Crystal; Symmetry; Case; Method; Remark; Result
tetragonal LiAlSe2 (lithium aluminum selenide); I-42d; -; revTPSS; doubtful: it includes the strain energy of another functional's geometry; enthalpy of formation -1.13 eV/atom
RbICl; P-1; Na substituting for Rb, 1 in 10; BEEF-vdW; doubtful: it includes the strain energy of another functional's geometry; substitution energy E_sub 0.66 eV
tetragonal FeCo3Ga2; P4/mmm; -; PBEsol; -; average volume per atom 11.3 Å^3/atom
MgZn4O5; Immm; (010) surface, 8.5 Å film; HISS; -; VBM depth below vacuum 6.30 eV